r²SCAN ΔSCF on r²SCAN+rVV10 geometries gives a surface Rh atom (bonded to 9 Rh, and to Cl and Ga of the adsorbate; 0.1 Å above the adsorbate-free surface's top heavy atom) beside reacted GaCl3 (split into ClGa (on Rh) and 2 × Cl (on Rh)) on adsorbate-free Rh(111) (adsorbed at a surface density of 1.01 × 10¹⁴ per cm²) (remark: its lab check passed, but had no case like this; other products may be lower) a Rh 3d5/2 core-level binding energy relative to E$_{F}$ (calibrated against one experimental peak) of 306.87 eV, a Rh 3d5/2 CLS relative to the substrate component of -0.35 eV, an initial-state term of ΔE$_{B}$(Rh 3d5/2) relative to the substrate line of -0.44 eV and a relaxation contribution to the Rh 3d5/2 chemical shift with respect to the substrate peak of 0.09 eV.